At the ωB97M-V//r2SCAN+rVV10 level, H2 adsorbed on β-Si3N4(0001) with 6.0 OH and 6.0 NH per nm², carrying the product of O-H* + Mo(PhEt)2 → O-Mo(PhEt)(PhEt·H)* (1.50 nm² cell) (remark: not checked against measurements; the reference surface relaxed to a lower form; the slab has a lower form) shows an energy of molecular adsorption, with negative values meaning bound of -0.09 eV.
According to optB88-vdW//r2SCAN+rVV10, (cyclopentadienyl)tris(dimethylamido)hafnium adsorbed on F/TiN(111) (1 ML, adsorbed at the next-layer N sites) (0.93 nm² cell) (remark: not checked against measurements) has an energy of molecular adsorption, with negative values meaning bound of -0.93 eV.
According to r2SCAN+rVV10, bis(ethylcyclopentadienyl)ruthenium adsorbed on a full inhibitor layer of octylphosphonic acid (bound by OctPO3H2 + OH* → PC8H18O3* + H2O; 4.1 per nm²), less one molecule per cell, on a-SiO₂ slab with 4.1 surface OH per nm² (1.45 nm² cell) (remark: not checked against measurements; one patch of a glass that a learned potential made; the reference layer relaxed to a lower form; the slab has a lower form) has an energy of molecular adsorption, with negative values meaning bound of -0.74 eV.
At the optB88-vdW//r2SCAN+rVV10 level, tricarbonyl(trimethylenemethane)ruthenium adsorbed on a full inhibitor layer of aniline (bound by aniline → aniline*; 3.3 per nm²) on amorphous HfO₂ with a surface F density of 6.7 nm⁻² (1.19 nm² cell) (remark: not checked against measurements; one patch of a glass that a learned potential made; the slab has a lower form) shows an energy of molecular adsorption, with negative values meaning bound of -0.77 eV.
According to rev-vdW-DF2//r2SCAN+rVV10, HfCl4 adsorbed on a full inhibitor layer of imidazole (bound by imidazole → C3H3N2* + ½ H2; 6.1 per nm²) on bare Cu(111) (1.48 nm² cell) (remark: not checked against measurements) has an energy of molecular adsorption, with negative values meaning bound of -0.40 eV.
At the optB88-vdW//r2SCAN+rVV10 level, tetrakis(dimethylamido)hafnium adsorbed on a full inhibitor layer of (dimethylamino)trimethylsilane (bound by SiMe3(NMe2) → SiC3H9* + C2H6N*; 1.1 per nm²), less one molecule per cell, on Ru(0001), with a quarter layer of O in hcp hollows (2×2) (1.76 nm² cell) (remark: not checked against measurements) shows an energy of molecular adsorption, with negative values meaning bound of -2.65 eV.
According to rev-vdW-DF2//r2SCAN+rVV10, tetrakis(dimethylamido)hafnium adsorbed on a full inhibitor layer of aniline (bound by aniline + OH* → C6H6N* + H2O; 3.8 per nm²) on model ruthenium native oxide, disordered RuO₂ on Ru(0001), OH density 3.8 per nm² (1.57 nm² cell) (remark: not checked against measurements; its electronic state is in doubt; one patch of a glass that a learned potential made) has an energy of molecular adsorption, with negative values meaning bound of -0.58 eV.
At the RPBE//r2SCAN+rVV10 level, H2 adsorbed on a full inhibitor layer of butyl(dimethylamino)dimethylsilane (bound by SiMe2(nBu)(NMe2) → SiC8H20N* + ½ H2; 2.0 per nm²) on clean W(110) (1.48 nm² cell) (remark: r2SCAN+rVV10 missed its lab check on layers' densities and losses) shows an energy of molecular adsorption, with negative values meaning bound of -0.26 eV.
At the ωB97M-V//r2SCAN+rVV10 level, H2 adsorbed on amorphous WO3 with 4.1 OH per nm² (a model of tungsten's native oxide), carrying the product of O-H* + Ru(acac)2(CO)2 → O-Ru(acac)(CO)2* + Hacac (1.46 nm² cell) (remark: not checked against measurements; one patch of a glass that a learned potential made; the precursor's own reaction is doubtful) shows an energy of molecular adsorption, with negative values meaning bound of -0.11 eV.
At the ωB97M-V//r2SCAN+rVV10 level, (1-ethyl-1,4-cyclohexadiene)(ethylbenzene)ruthenium adsorbed on bare noncrystalline Al₂O₃ (1.11 nm² cell) (remark: not checked against measurements; crowded by its periodic images; includes a rearrangement of the surface; one patch of a glass that a learned potential made) shows an energy of molecular adsorption, with negative values meaning bound of -2.10 eV.
At the r2SCAN+rVV10 level, H2 adsorbed on AlN(0001), with NH2 on three in four of the top Al atoms and NH3 on the rest, carrying the product of N-H* + MoCp2H2 → N-MoH2(C5H5)* + CpH (1.00 nm² cell) (remark: not checked against measurements; the polar slab has an unscreened field; the precursor's own reaction is doubtful) shows an energy of molecular adsorption, with negative values meaning bound of -0.09 eV.
According to optB88-vdW//r2SCAN+rVV10, TiCl4 adsorbed on a full inhibitor layer of (dimethylamino)trimethylsilane (bound by SiMe3(NMe2) + H* → SiC3H9* + C2H7N; 3.4 per nm²), less one molecule per cell, on a-TiO₂ slab with 4.1 surface OH per nm² (1.46 nm² cell) (remark: not checked against measurements; includes a rearrangement of the surface; it binds more strongly between the inhibitors; one patch of a glass that a learned potential made) has an energy of molecular adsorption, with negative values meaning bound of -0.93 eV.